Simulation summary

amorphous In-Ga oxide (In:Ga = 1:1), O atom (bonded to 4 In; 3.61 Å from the defect) at an O vacancy (charge 0; the missing O was bonded to 2 In and 1 Ga; nearest metals Ga at 1.7 Å, In at 1.9 Å, In at 2.0 Å, Ga at 3.7 Å and In at 3.7 Å) by HSE06 on r²SCAN geometries (remark: such values missed their lab check; a learned potential made the glass; the structure isn't a minimum in HSE06) → ¹⁷O QCC (C_Q) -3.44 MHz
single Sb atom on freestanding 1T-TiS2 monolayer with one S vacancy in the top S layer by r²SCAN+rVV10 (remark: this method missed its lab check) → binding strength at the deepest site, measured from the isolated atom (positive if bound) 2.22 eV, energy of the transition state for crossing the sheet, with the free atom as zero 0.87 eV, energy at the most stable site relative to bulk Sb 0.57 eV, energy change on moving one Sb atom from the bulk to the transition state for crossing the sheet 3.66 eV, energy at the most stable site relative to an adatom on the pristine sheet -0.69 eV, energy of the penetration transition state referenced to the adatom on the pristine sheet 2.40 eV
bare W(110) slab, inhibitor layer of methanethiol (bound by MeSH → CH3S* + ½ H2), surface cell area 1.48 nm², 0.7 molecules nm⁻² by r²SCAN+rVV10 (remark: its electronic state is in doubt) → work function φ 4.38 eV
surface obtained by adding 0.8 HF units per nm² to clean Si(100) with p(2×2) dimer buckling, recoil ejection of SiF from the surface, 8.317 eV of recoil energy imparted along the outward normal to the entire SiF moiety, attached via 3 Si–Si bonds with its Si lying 1.49 Å beneath the topmost atom, 1.18 nm² simulation cell, 0 K, single run by r²SCAN molecular dynamics → restoring force on SiF at 8.8 fs 3.27 eV/Å, restoring force on SiF at 19.3 fs 4.32 eV/Å, restoring force on SiF at 31.3 fs 2.38 eV/Å, restoring force on SiF at 44.8 fs 1.28 eV/Å, restoring force on SiF at 61.3 fs 1.27 eV/Å, restoring force on SiF at 80.8 fs 1.09 eV/Å
MgCp2 adsorbed on fluorinated α-Al2O3(0001), with 15.3 bridging F per nm², adsorbed as the whole molecule, 0.73 per square nanometre by rev-vdW-DF2//r²SCAN+rVV10 (remark: not checked against measurements) → ΔE_ads (negative means binding) -0.34 eV
monoclinic HfO2 (space group P21/c), vacancy of Hf, net spin 0 μB at charge -2 and 1 μB at charge -3, in a metastable form at charge -2 by DD-r²SCAN (remark: one charge is never the lowest (negative U); a lower electronic state was found; one vibration describes it poorly; such barriers missed their lab check, and real ones can be far lower) → E_b,n (classical, CC diagram, q = -2 before capture) 0.00 eV, electron capture barrier from Marcus theory (initial charge state -2) 0.08 eV
CaF2 (space group Fm-3m), cleavage on the (211) plane, fluorite-type structure, cut between atomic planes 1.11 Å apart, with Ca and F outermost on both sides by r2SCAN (remark: not checked against measurements; may depend on the slab's thickness) → relaxed cleavage energy (sum over both faces, 1×1 cell) 1.455 J/m^2
aqueous cleavage of the Si-O bond of Si(OH)2-O in the ring Si(OH)2O(Si(OH)2O) (a cluster model of strained SiO2) by HF, 3 added explicit waters, c(etchant) = 1 mol/L, along the associative path by ωB97M-V/C-PCM//B3LYP-D4 (remark: this method missed its lab check; the change with temperature is unreliable) → log10 of the reaction rate per bond in 1/s from the Eyring equation at 80 °C with 1 M etchant 6.7
C1 Ta1 (space group Fm-3m), interstitial Cl (Cl_i) diffusion, at the energy minimum Cl displaces one C atom and sits on its lattice site by PBEsol on rescaled r²SCAN geometries (remark: not checked against measurements; the small cell strains the interstitial, raising its energy; the small cell strains the saddle, raising its energy; a lower path may have been missed) → E_m (3D diffusion, without ZPE) 3.25 eV, 3D diffusion barrier with r2SCAN zero-point correction 3.25 eV
gas-phase dissociation MoCl2(NCMe)2⁺ → MoCl(NCMe)2 + Cl⁺, NCMe: acetonitrile by ωB97M-V//ωB97X-D3(BJ) (remark: not checked against measurements) → reaction energy for dissociation at 0 K 11.42 eV
amorphous In-Ga-Zn oxide (In:Ga:Zn = 2:3:1), Ga atom (bonded to 4 O; 3.26 Å from the defect) at interstitial H (charge -1; as a hydroxyl; nearest metals Zn at 2.4 Å, In at 2.5 Å, In at 2.5 Å, In at 2.6 Å and In at 2.9 Å) by LAK on r²SCAN geometries (remark: such values missed their lab check; a learned potential made the glass; metals trap two of the electrons, and in HSE06 such forms are almost never as stable as charge +1; includes a lasting rearrangement of the glass; the sign means little, as η is near 1) → ⁷¹Ga C_Q -10.0 MHz
solute Ag at the Σ9 (111)/(-1-15) asymmetric grain boundary ([1-10] tilt axis) in fcc copper, most compressed Cu substitutional site, solute coverage 1/1.00 nm⁻² by r2SCAN (remark: this method missed its lab check) → solute segregation energy, referenced to a substitutional site in bulk Cu (negative values favour segregation) 0.24 eV